Within r2SCAN meta-GGA, Na2Hf3Cl8 [R3m] is found to have a formation energy per atom of -1.74 eV per atom.

Within GGA-PBEsol, Fe₂BaPAs [I4mm] is found to have a V/N of 18.2 Å^3/atom.

Within SevenNet-0 (machine-learned potential), Hf₂PbBaO₆ [Pmm2] is found to have a lowest optical phonon frequency at Γ (imaginary shown as negative) of 34.83 cm-1.

SnBi2Se4 [Cmme] was studied in PET-MAD-S 1.6 (machine-learned potential), where its V/N equals 29.3 Å^3/atom.

Within PBE+D3, Ga₄SeS₃ [P3m1] is found to have a CBM effective mass of 0.18 mₑ.

Zn₂Co₃Fe₃C₂ [P4mm] (biaxially strained by -1% in the (001) plane) was studied in GGA-PBEsol, where its (001) out-of-plane strain equals 0.511 %.

Within rev-vdW-DF2, TaFeS₄ [P6̄m2] (biaxially strained by +4.5% in the (0001) plane) is found to have a density of electronic states g(E) within roughly 0.2 eV on either side of the Fermi level of 0.738 states/eV per atom, a spin polarization P close to the Fermi level of -22.79 %, a maximum local spin moment of 1.689 μB, an energy relative to the unstrained structure of 42.26 meV per atom and an average in-plane stress (σxx + σyy)/2 (tensile > 0) of 7.755 GPa.

Zn₂STe [P4̄m2] (biaxially strained by -2.25% in the (110) plane) was studied in DFT-LDA, where its harmonic mean of the directional hole effective masses equals 0.196 mₑ.

Pb3CdTe4 [P4/mmm] was studied in HSEsol (remark: doubtful: so small a gap may close between the k-points), where its calculated band gap equals 0.05 eV.

AlMoTi [F4̄3m] was studied in WC, where its density of electronic states g(E) within roughly 0.2 eV on either side of the Fermi level equals 1.436 states/eV per atom and its mean Fermi speed equals 2.262 10⁵ m/s.

Within WC, Sn₂Ni₂TiHf [Pmn2₁] (biaxially strained by +4.5% in the (100) plane) (remark: doubtful: the gap is so narrow that the bands may be crossed or inverted) is found to have a calculated direct gap Eg,dir of 0.067 eV.

Mo3VS2Te6 [Pmm2] (-3% biaxial strain in the (010) plane) was studied in rev-vdW-DF2, where its calculated band gap equals 0.00 eV.